Br6In2LaRb in #146; AM05 (remark: doubtful: it includes the strain energy of another functional's geometry); formation energy: -1.4 eV per atom
CaLa2Ga3 in P4/mmm; HSE06; formation energy: -0.5 eV per atom
Li4CuNBrCl in Imm2; GGA-PBEsol; formation energy: -1.0 eV per atom
Ca2O4Pt in #65; GGA-PBEsol; formation energy: -2.1 eV per atom
Ca4SnAs7 in Cm; HSE06; formation energy: -0.7 eV per atom
N4Ru3W in #25; MS2 (remark: doubtful: it includes the strain energy of another functional's geometry); formation energy: 0.3 eV per atom
SSn7Te6 in #166; optB88-vdW (remark: doubtful: it includes the strain energy of another functional's geometry); formation energy: -0.4 eV per atom
GeSi2Sn in #8; vdW-DF3-opt2; formation energy: 0.1 eV per atom
LuN2Ti in #166; HSE06; formation energy: -1.8 eV per atom
HfO6ScTa in #102; MACE-MPA-0+D3(BJ) (machine-learned potential); formation energy: -3.5 eV per atom
F6K2MgZn in #225; LDA; formation energy: -3.1 eV per atom
MoNb4Ta2W5 in #139; GGA-PBEsol; formation energy: -0.1 eV per atom
Na6OS2 in P-3m1; HSE06; formation energy: -1.1 eV per atom
Mo2BGa in P63/mmc; LDA (remark: doubtful: it includes the strain energy of another functional's geometry); formation energy: -0.3 eV per atom
GaIn5Se6 in #8; rVV10; formation energy: -0.5 eV per atom
Bi2In2S3O3 in P1; GGA-PBEsol; formation energy: -0.8 eV per atom
Al2Pd2TaV in #115; r²SCAN; formation energy: -0.2 eV per atom
Na2CdSnTe4 in I-4; r2SCAN+rVV10; formation energy: -0.6 eV per atom
AsCdGe2P3Zn in #1; MACE-MPA-0 (machine-learned potential); formation energy: -0.1 eV per atom
Hf2Mg3Sc6Ti in #65; vdW-DF-C09; formation energy: 0.0 eV per atom
CsRbS in #166; mBEEF; formation energy: -1.2 eV per atom
BaCuGe3 in #107; PET-OMat-S (machine-learned potential); formation energy: -0.3 eV per atom
Sn2Pt2S6TeSe in Cm; HSE06+D3(BJ); formation energy: -0.5 eV per atom
HfCrSi2C4 in P3m1; HSE06; formation energy: 0.1 eV per atom